First-principles data

- 3C-SiC (F$\bar{4}$3m), La dopant on a Si site (LaSi), 1×10²⁰ cm⁻³ of defects in the -1 charge state, neglecting phonon-carrier scattering: HSE06 (partly with r2SCAN force constants) + T-matrix and Boltzmann transport (remark: the same calculation in r2SCAN missed its lab check on dopants that give free carriers; the defect's scattering is probably a little low; may not be converged in the phonon mesh; from a small supercell, whose images affect the defect strongly) lattice thermal conductivity κ$_L$ at room temperature for a boundary mean free path of 20 nm 30.7 W m-1 K-1, lattice thermal conductivity κ$_L$ at room temperature for a boundary mean free path of 100 nm 66.8 W m-1 K-1, lattice thermal conductivity κ$_L$ at room temperature for a boundary mean free path of 1000 nm 101 W m-1 K-1